DFT results

r²SCAN0 run on Y8Al7VO24 (P-1) finished: atomic volume = 10 Å³ per atom